First-principles data

Mn2Fe2N (Cmmm) by r2SCAN (remark: doubtful: it includes the strain energy of another functional's geometry) -> formation energy per atom -0.1 eV/atom
titanium iron chloride TiFeCl6, isolated sheet by PBEsol -> formation energy per atom -1.3 eV/atom
Al4N3P (P-6m2) by PBEsol+D3 (remark: doubtful: it includes the strain energy of another functional's geometry) -> formation energy per atom -0.2 eV/atom
CN2Zr3 (Immm) by PET-OMat-S (machine-learned potential) -> formation energy per atom -1.6 eV/atom
indium aluminum nitride In5AlN6 (P3m1) by PBEsol+D3(BJ) -> formation energy per atom -0.4 eV/atom
niobium titanium silicide NbTi3Si4 (Pmmm) by PBEsol -> formation energy per atom -0.6 eV/atom
LiCu intermetallic (R-3m) by PBEsol -> formation energy per atom 0.0 eV/atom
yttrium scandium nitride YSc2N3 (P21/m) by r2SCAN -> formation energy per atom -2.1 eV/atom
Ce3ZrO8 (P4/mmm) by r2SCAN -> formation energy per atom -3.7 eV/atom
platinum palladium nickel germanide PtPd2NiGe2 (P-4m2) by MACE-MPA-0 (machine-learned potential) -> formation energy per atom -0.5 eV/atom
zirconium niobium nitride ZrNb5N6 (Cmmm) by SCAN (remark: doubtful: it includes the strain energy of another functional's geometry) -> formation energy per atom -1.3 eV/atom
SnPF (P-6m2) by PBEsol -> formation energy per atom -0.6 eV/atom